Computed values

When the (100) surface of In3RhK (Pm-3m, #221) is calculated with r2SCAN, the surface energy per unit area is 0.51 J/m².
When a crystal of silicon grown at 1000 °C with boron impurities at a density of 10^20.4 cm⁻³ is calculated with HSE (25% exact exchange in Si, 33% in Ge), the acceptor level above the valence band maximum is 0.0283 eV.
When TbNi3CuZn (R3m) is calculated with PBEsol, the ΔEf is -0.35 eV/atom.
We ran r2SCAN on the (111) surface of Hf3P2 (Pnma, #62) and found that its surface energy per unit area is 1.90 J/m².
We ran r2SCAN on the (01-11) surface of TcPt3B (P3m1) and found that its surface energy per unit area is 1.72 J/m².
We ran PBE on the (100) surface of Sn2Th3 (P4/mbm, #127) and found that its surface energy per unit area is 1.19 J/m².
When 8 µm of 2H-GaN, doped to 3e16 cm⁻³ is calculated with VASP (mBJ), the VBD is 882 V and the electron drift velocity at breakdown is 0.808 10⁷ cm/s.
We ran r2SCAN on CaLa2PtGe2 (Pnma) (no spin) and found that its D_calc is 6.87 g/cm³ and its cohesive energy is 4.90 eV/atom.
We ran r2SCAN on Th3Rh (Cmcm) and found that its D_calc is 11.84 g/cm³, its energy relative to competing phases is -3 meV atom⁻¹, its cohesive energy is 6.32 eV/atom and its DOS at EF is 0.97 per eV per atom.
We ran r2SCAN on the (001) surface of Ba2PdAu (Pmmn) and found that its surface energy per unit area is 0.32 J/m².
When Sr2YO6As (Cmc2_1, #36) is calculated with PBE, the ΔEf is -2.61 eV/atom.
When NaLiMoO4 (P4122) is calculated with r2SCAN, the calculated minimum direct band gap is 4.62 eV.